DFT results

the gas-phase dissociative ionization e⁻ + Ni(MeCp)F → Ni(MeCp) + F⁺ + 2 e⁻ was studied in ωB97M-V//ωB97X-D3(BJ) (remark: not checked against measurements), where its reaction threshold energy from thermochemistry at 0 K equals 22.61 eV. Within B2GP-PLYP-D3(BJ)//ωB97X-D3(BJ), the gas-phase dissociative ionization e⁻ + RuCpH(CO) → RuCpH + CO⁺ + 2 e⁻ (remark: not checked against measurements) is found to have a reaction threshold energy from thermochemistry at 0 K of 16.36 eV. the splitting of surface-bound HCl into adsorbed chlorine and hydrogen atoms on Si-terminated Mo₅Si₃(110) was studied in RPBE//rev-vdW-DF2, where its energy barrier for the surface reaction from the adsorbed initial state equals 0.23 eV and its ETS relative to the gas-phase reactant equals 0.25 eV. Within DFT-r2SCAN, a carbon–silicon defect pair (C_{O}–Si_{Al}) in alpha-Al₂O₃ (space group R3̄c) (charge -3, C1 symmetry, atom: the defect's Si, with 1 C and 2 O as neighbours) is found to have an ωE (stiffest axis, all other atoms clamped) of 658 cm-1, an Einstein wavenumber along the intermediate principal axis (all other atoms fixed) of 476 cm-1 and a lowest principal Einstein frequency of the atom with the rest of the lattice held fixed of 470 cm-1. Within DFT-PBEsol, Ni3Sn-type LaAl3 (space group P63/mmc) (r2SCAN structure) is found to have an average Fermi velocity of 5.53 ×10⁵ m/s. An oxygen–vacancy defect pair (O_{N}–V_{Al}) in AlN (lowest formation energy configuration for each q) was studied in DFT-r2SCAN (remark: not checked against measurements), where its relaxation volume ΔV_rel of the -1 charge state, Fermi energy at the valence band edge equals 2.3 Å³, its relaxation volume (charge state -1, electron reservoir at the CBM) equals -4.5 Å³, its sensitivity of the defect formation energy to biaxial tensile strain in the (001) plane, charge state -1, electron chemical potential at the VBM equals -163 meV/%, its minimum ∂E_form/∂ε over orientations, uniaxial tension along [100] with lateral relaxation, charge state -1, Fermi level at Ev equals -77 meV/% and its upper limit over orientations of the formation energy vs. tensile strain slope, uniaxial stress along [100], charge -1, Fermi energy at the valence band edge equals -27 meV/%. Within r2SCAN+rVV10, a freestanding (011)-oriented Hf₀.₅Zr₀.₅O₂ thin film 8 cation layers thick, cut from the ferroelectric orthorhombic Pca2_1 phase (Ps along c, interleaved Hf and Zr atomic layers, double-sided HCl adsorption, 3 per side per 37 Å² cell) (remark: not checked against measurements; it may have no barrier to the lower form; some molecules are loosely bound and turn easily; sensitive to the arrangement of H; only metastable) is found to have a vacuum level (VL) offset of the +P face with respect to the −P face of -2.20 eV. The band of the bend of SiH bonded to three Si (8 modes per cell) at the reacting site before the step Si-H* + RuCp2 → Si-Ru(C5H5)* + CpH on H-saturated Si(100)-2×1 (two H per dimer, one on each Si) (cell area 1.2 nm²) was studied in rev-vdW-DF2, where its intensity-weighted mean harmonic frequency equals 590 cm-1. gaseous AsMe2(iPr) (name: isopropyldimethylarsine) was studied in ωB97X-D3(BJ), where its stockholder (Hirshfeld) charge on As equals 0.15 e, its Hirshfeld charge q(CH3) of each methyl ligand equals -0.06 e and its sum of Hirshfeld atomic charges over the isopropyl group equals -0.05 e. Within rev-vdW-DF2//r2SCAN+rVV10, the reaction [C2H6N]* + MoCl5 → Cl* + [C2H6N]MoCl4* at a full inhibitor layer of (dimethylamino)trimethylsilane (bound by SiMe3(NMe2) → SiC3H9* + C2H6N*; 0.8 per nm²) on pristine amorphous HfO₂ (1.19 nm² supercell) (remark: not checked against measurements; from a constrained structure, not a true saddle; one patch of a glass that a learned potential made; the true top may be higher) is found to have a transition-state energy relative to the separated reactants of -0.96 eV and an Ea from the adsorbed state of 1.73 eV. A gold-for-silicon substitution in Si₃Ti₅ (space group P6₃/mcm) (rich conditions defined by equilibrium with the elemental solids or by vacancy formation energies falling to zero, other intermetallic or compound phases disregarded) was studied in DFT-r2SCAN (remark: not checked against measurements), where its E_sol(Au), Ti-rich, μ_Au = E_bulk(Au) equals -0.56 eV and its E_sol(Au), Si-rich, μ_Au = E_bulk(Au) equals 1.61 eV. phosphorus on Al sites in the Al₃Sc(111) / Ta-terminated WC-type TaN(0001) coincidence interface (Γ = 1/0.87 atoms/nm², 1:4 interface supercell, twisted by 0°, TaN lattice strained -1.6% and -1.6%) was studied in RPBE (remark: the same calculation in r2SCAN missed its lab check; an idealized interface, with no sites tried inside the TaN; the conductor would break within itself first), where its Rice-Wang strengthening energy per solute atom (positive = strengthening, negative = embrittling), solute remaining on the Al₃Sc surface equals -0.74 eV.